rhombohedral LuPo2Tl (R-3m), (11-20) face, 4.4 Å thin film by PBEsol → surface energy 0.3 J/m2
tetragonal Co4NiPt5 (P4/mmm), (110) face, 5.7 Å thin film by EAM (force field) → surface energy 2.5 J/m2
trigonal Cl6InMgV (P312), (11-20) face, 12.6 Å thin film by mBEEF (remark: doubtful: it includes the strain energy of another functional's geometry) → surface energy 0.1 J/m2
tetragonal AlBaGa3 (I4mm), (100) face, 11.4 Å thin film by r2SCAN+SOC → surface energy 0.8 J/m2
trigonal Mg2SeTe (P3m1), (11-20) face, 13.2 Å thin film by PBEsol+D3(BJ) (remark: doubtful: it includes the strain energy of another functional's geometry) → surface energy 0.5 J/m2
LaAuZn2In (I-4m2), (100) surface, 4.4 Å film by PBEsol → surface energy 1.0 J/m2
cubic AgIrScZr (F-43m), (110) face, 9.3 Å thin film by PET-MAD-S 1.6 (machine-learned potential) → surface energy 1.4 J/m2
VCoSi (Pnma), (001) surface, 6.8 Å film by BLYP (remark: doubtful: it includes the strain energy of another functional's geometry) → surface energy 2.3 J/m2
tetragonal Nb6RhW (I4/mmm), (100) face, 9.1 Å thin film by HSE12 (remark: doubtful: it includes the strain energy of another functional's geometry) → surface energy 2.7 J/m2
tetragonal CdGeS4Tl2 (I-42m), (001) face, 13.0 Å thin film by LDA (remark: doubtful: it includes the strain energy of another functional's geometry) → surface energy 1.0 J/m2
hexagonal C2InZnZr4 (P-6m2), (11-20) face, 6.6 Å thin film by HSE06 (remark: doubtful: it includes the strain energy of another functional's geometry) → surface energy 1.9 J/m2
tetragonal CoGdSi3 (I4mm), (100) face, 8.1 Å thin film by PBEsol → surface energy 1.5 J/m2
trigonal BaSn2SrZn2 (P-3m1), (11-20) face, 4.6 Å thin film by optB88-vdW (remark: doubtful: it includes the strain energy of another functional's geometry) → surface energy 0.7 J/m2
cubic caesium potassium antimonide (Fm-3m), (110) face, 12.1 Å thin film by LAK (remark: doubtful: it includes the strain energy of another functional's geometry) → surface energy 0.3 J/m2
CaMg2PBi (P3m1), (11-20) surface, 6.7 Å film by PBEsol → surface energy 0.7 J/m2
α-osmium tetraphosphide, (010) face, 9.3 Å thin film by HSE06 → surface energy 1.7 J/m2